First-principles data

compound  method  result  observed
GaSb/In0.6875Al0.3125As0.5Sb0.5 on a (001) GaSb substrate  HSE06 with spin–orbit coupling  band offset CBM(In0.6875Al0.3125As0.5Sb0.5) − CBM(GaSb) -0.235 eV; band offset VBM(GaSb) − VBM(In0.6875Al0.3125As0.5Sb0.5) 0.320 eV; calculated band gap of GaSb 0.589 eV; calculated band gap of In0.6875Al0.3125As0.5Sb0.5 0.674 eV  -
In0.1875Ga0.8125As0.375P0.625/GaP0.1875As0.8125 on a (001) GaAs substrate  HSE06 with spin–orbit coupling  band offset CBM(GaAs0.8125P0.1875) − CBM(In0.1875Ga0.8125As0.375P0.625) -0.0647 eV; band offset VBM(In0.1875Ga0.8125As0.375P0.625) − VBM(GaAs0.8125P0.1875) -0.165 eV; calculated band gap of In0.1875Ga0.8125As0.375P0.625 1.69 eV; calculated band gap of GaP0.1875As0.8125 1.46 eV  -
GaP0.375As0.625/Al0.25Ga0.75As0.375P0.625 on a (001) GaAs substrate  HSE06 with spin–orbit coupling  band offset CBM(Al0.25Ga0.75As0.375P0.625) − CBM(GaAs0.625P0.375) -0.0398 eV; band offset VBM(GaAs0.625P0.375) − VBM(Al0.25Ga0.75As0.375P0.625) 0.210 eV; calculated band gap of GaP0.375As0.625 1.61 eV; calculated band gap of Al0.25Ga0.75As0.375P0.625 1.78 eV  -
Ga0.9375Al0.0625N/Ga0.75In0.25N on a (0001) GaN substrate  HSE06 with spin–orbit coupling  band offset CBM(In0.25Ga0.75N) − CBM(Al0.0625Ga0.9375N) -0.728 eV; calculated band gap of Ga0.9375Al0.0625N 3.35 eV; calculated band gap of Ga0.75In0.25N 2.30 eV  -
GaAs/In0.1875Al0.0625Ga0.75P on GaAs(001)  HSE06 with spin–orbit coupling  band offset CBM(In0.1875Al0.0625Ga0.75P) − CBM(GaAs) 0.173 eV; band offset VBM(GaAs) − VBM(In0.1875Al0.0625Ga0.75P) 0.386 eV; calculated band gap of GaAs 1.30 eV; calculated band gap of In0.1875Al0.0625Ga0.75P 1.86 eV  -
AlAs0.25Sb0.75/AlSb on Al0.375Ga0.625Sb(001)  HSE06 with spin–orbit coupling  band offset CBM(AlSb) − CBM(AlAs0.25Sb0.75) 0.216 eV; band offset VBM(AlAs0.25Sb0.75) − VBM(AlSb) -0.0788 eV; calculated band gap of AlAs0.25Sb0.75 1.35 eV; calculated band gap of AlSb 1.49 eV  -
Ga0.4375In0.5625As/Al0.25In0.75As on a (001) InP substrate  HSE06 with spin–orbit coupling  band offset CBM(In0.75Al0.25As) − CBM(In0.5625Ga0.4375As) 0.199 eV; band offset VBM(In0.5625Ga0.4375As) − VBM(In0.75Al0.25As) 0.0787 eV; calculated band gap of Ga0.4375In0.5625As 0.601 eV; calculated band gap of Al0.25In0.75As 0.878 eV  -
AlSb0.875As0.125/AlSb0.125As0.875 on a (110) AlAs0.5Sb0.5 substrate  HSE06 with spin–orbit coupling  band offset CBM(AlAs0.875Sb0.125) − CBM(AlAs0.125Sb0.875) 0.0692 eV; band offset VBM(AlAs0.125Sb0.875) − VBM(AlAs0.875Sb0.125) 0.623 eV; calculated band gap of AlSb0.875As0.125 0.936 eV; calculated band gap of AlSb0.125As0.875 1.63 eV  -
Al0.5In0.5As/In0.5Al0.5As0.875Sb0.125 on a (001) InP substrate  HSE06 with spin–orbit coupling  band offset CBM(In0.5Al0.5As0.875Sb0.125) − CBM(In0.5Al0.5As) -0.00907 eV; band offset VBM(In0.5Al0.5As) − VBM(In0.5Al0.5As0.875Sb0.125) -0.215 eV; calculated band gap of Al0.5In0.5As 1.43 eV; calculated band gap of In0.5Al0.5As0.875Sb0.125 1.21 eV  -
In0.375Al0.375Ga0.25As0.625P0.375/Ga0.375In0.625As on a (001) InP substrate  HSE06 with spin–orbit coupling  band offset CBM(In0.625Ga0.375As) − CBM(In0.375Al0.375Ga0.25As0.625P0.375) -0.662 eV; band offset VBM(In0.375Al0.375Ga0.25As0.625P0.375) − VBM(In0.625Ga0.375As) -0.274 eV; calculated band gap of In0.375Al0.375Ga0.25As0.625P0.375 1.47 eV; calculated band gap of Ga0.375In0.625As 0.536 eV  -
GaN/AlN on a (0001) AlN substrate  HSE06 with spin–orbit coupling  band offset CBM(AlN) − CBM(GaN) 1.42 eV; calculated band gap of GaN 3.32 eV; calculated band gap of AlN 5.64 eV  the interface of AlN with GaN: conduction band offset 1.75 eV (in size, approximate value)
Ga0.875In0.125As/Al0.0625Ga0.9375As0.75Sb0.25 on a (001) GaAs substrate  HSE06 with spin–orbit coupling  band offset CBM(Al0.0625Ga0.9375As0.75Sb0.25) − CBM(In0.125Ga0.875As) 0.227 eV; band offset VBM(In0.125Ga0.875As) − VBM(Al0.0625Ga0.9375As0.75Sb0.25) -0.290 eV; calculated band gap of Ga0.875In0.125As 1.09 eV; calculated band gap of Al0.0625Ga0.9375As0.75Sb0.25 1.03 eV  -
Ga0.875In0.125P/In0.3125Al0.6875As0.0625P0.9375 on a (001) In0.0625Al0.9375P substrate  HSE06 with spin–orbit coupling  band offset CBM(In0.3125Al0.6875As0.0625P0.9375) − CBM(In0.125Ga0.875P) -0.402 eV; band offset VBM(In0.125Ga0.875P) − VBM(In0.3125Al0.6875As0.0625P0.9375) 0.224 eV; calculated band gap of Ga0.875In0.125P 2.20 eV; calculated band gap of In0.3125Al0.6875As0.0625P0.9375 2.02 eV  -
In0.25Al0.4375Ga0.3125N/Ga0.8125In0.1875N on a (0001) GaN substrate  HSE06 with spin–orbit coupling  band offset CBM(In0.1875Ga0.8125N) − CBM(In0.25Al0.4375Ga0.3125N) -0.302 eV  -
AlN/Ga0.1875Al0.8125N on a (0001) AlN substrate  HSE06 with spin–orbit coupling  band offset CBM(Al0.8125Ga0.1875N) − CBM(AlN) -0.369 eV; calculated band gap of AlN 5.64 eV; calculated band gap of Ga0.1875Al0.8125N 5.18 eV  -
Cd0.4375Zn0.5625Se/Zn0.4375Cd0.3125Mg0.25Se on a (001) Zn0.625Cd0.375Se substrate  HSE06 with spin–orbit coupling  band offset CBM(Zn0.4375Cd0.3125Mg0.25Se) − CBM(Zn0.5625Cd0.4375Se) 0.200 eV; band offset VBM(Zn0.5625Cd0.4375Se) − VBM(Zn0.4375Cd0.3125Mg0.25Se) 0.189 eV; calculated band gap of Cd0.4375Zn0.5625Se 1.80 eV; calculated band gap of Zn0.4375Cd0.3125Mg0.25Se 2.19 eV  -